First-principles data

With DFT-PBE, we obtain for Be3 Cd1 O4 [Amm2] a volume of 9.7 Å³ per atom. Calculations on Mn1 Te2 Zn1 [R-3m] (under uniaxial strain of +1.6% in the [0001] direction) with DFT-PBEsol yield a volume of 22.2 Å³ per atom.